DFT results

compound, symmetry, method, computed smallest direct gap [eV]
Sr2ZrTiO6, I4/m, GW (G0W0@PBE), 4.240